Within PBEsol, AlHf [P-6m2, hexagonal] is found to have a lattice parameter a of 3.016 Å, a unit-cell parameter c of 4.832 Å, a calculated density of 8.965 g/cc, a ⟨dNN⟩ of 2.978 Å and an Al–neighbour distance averaged over the 12 closest atoms of 2.997 Å. Experiment gives AlHf (amorphous) a density of 8.34 g/cm³ (mechanically alloyed powder, hot pressed to full density).
Within PBEsol, PbSi2Ge3 [I-4m2, tetragonal] is found to have a lattice parameter a of 4.074 Å, a unit-cell parameter c of 17.59 Å, a calculated density of 5.474 g/cc, a ⟨dNN⟩ of 2.473 Å and a Pb–neighbour distance averaged over the 4 closest atoms of 2.659 Å.
A nitrogen-on-oxygen substitution in Bi2O2S [I4/mmm, tetragonal] (1/10 substitution) was studied in PBEsol, where its lattice parameter a equals 3.826 Å, its unit-cell parameter c equals 11.93 Å, its average distance from the dopant site to its 4 nearest neighbors equals 2.236 Å and its volumetric strain based on volume per atom equals 0.514 %.
Within PBEsol, a zinc-on-gold substitution in AuNi7 [Fm-3m, cubic] (1/4 substitution) is found to have a lattice parameter a of 7.085 Å, an average distance from the dopant site to its 12 nearest neighbors of 2.457 Å and a volumetric strain based on volume per atom of -1.508 %.
Within PBEsol, W2GeSi3 [Amm2, orthorhombic] is found to have a lattice parameter a of 4.569 Å, a b of 4.569 Å, a unit-cell parameter c of 7.910 Å, a calculated density of 10.55 g/cc, a ⟨dNN⟩ of 2.609 Å and a minimum distance between any two atoms of 2.588 Å.
A gallium-on-zinc substitution (site 2 of 3) in ZnMgO2 [Cm, monoclinic] (1/9 substitution) was studied in PBEsol, where its lattice parameter a equals 11.76 Å, its b equals 3.274 Å, its unit-cell parameter c equals 7.679 Å, its average distance from the dopant site to its 4 nearest neighbors equals 1.893 Å and its volumetric strain based on volume per atom equals 0.788 %.
Within r2SCAN, a germanium-on-silicon substitution in VHfSi [P4/nmm, tetragonal] (1/8 substitution) is found to have a lattice parameter a of 3.649 Å, a unit-cell parameter c of 7.156 Å, an average distance from the dopant site to its 9 nearest neighbors of 2.664 Å and a volumetric strain based on volume per atom of 0.432 %.
Within PBEsol, a substitutional arsenic dopant (site 4 of 4) in Si [P-1, triclinic] (1/32 substitution) is found to have a lattice parameter a of 3.902 Å, a b of 6.271 Å, a unit-cell parameter c of 7.157 Å, an average distance from the dopant site to its 4 nearest neighbors of 2.416 Å and a volumetric strain based on volume per atom of 0.193 %.
A silicon-on-phosphorus substitution (site 4 of 5) in AlGa4P5 [Cm, monoclinic] (1/15 substitution) was studied in LDA, where its lattice parameter a equals 6.637 Å, its b equals 3.835 Å, its unit-cell parameter c equals 15.77 Å, its average distance from the dopant site to its 4 nearest neighbors equals 2.375 Å and its volumetric strain based on volume per atom equals 0.706 %.
Within r²SCAN+rVV10, WNbSSe3 [Pmm2, orthorhombic] is found to have a lattice parameter a of 3.356 Å, a b of 12.79 Å and a unit-cell parameter c of 5.808 Å.
Within PBEsol, a film with its surfaces parallel to the (010) planes of PtIr (thickness t ≈ 8 Å) is found to have a lattice parameter a of 2.745 Å, a b of 5.487 Å, a ⟨dNN⟩ of 2.653 Å and a distance between the outermost atomic planes of 5.754 Å.
Within PBE, an oxygen-on-chlorine substitution in PdK2Cl6 [Fm-3m, cubic] (1/24 substitution) is found to have a lattice parameter a of 9.915 Å, a mean nearest-neighbor distance dNN of the dopant site of 1.913 Å and a volumetric strain based on volume per atom of -1.098 %.
Within PBEsol, ZnRu2Si [P4/mmm, tetragonal] is found to have a lattice parameter a of 2.910 Å, a unit-cell parameter c of 6.027 Å, a calculated density of 9.615 g/cc, a ⟨dNN⟩ of 2.517 Å and a minimum distance between any two atoms of 2.481 Å.
An arsenic-on-sulfur substitution (site 2 of 3) in Sn2S3Se [P3m1, trigonal] (+1% biaxial strain in the (0001) plane, 1/12 doping) was studied in PBE+D3(BJ), where its lattice parameter a equals 3.746 Å, its unit-cell parameter c equals 11.29 Å, its average distance from the dopant site to its 3 nearest neighbors equals 2.703 Å and its volumetric strain based on volume per atom equals -3.068 %.
ZnHg2Te3 [C2, monoclinic] was studied in PBEsol, where its lattice parameter a equals 7.441 Å, its b equals 4.573 Å and its unit-cell parameter c equals 10.04 Å.
NiCo2VSi2 [P21/m, monoclinic] was studied in PBEsol, where its lattice parameter a equals 5.530 Å, its b equals 3.540 Å, its unit-cell parameter c equals 6.866 Å, its calculated density equals 7.008 g/cc, its ⟨dNN⟩ equals 2.286 Å and its β (conventional cell) equals 90.13 °.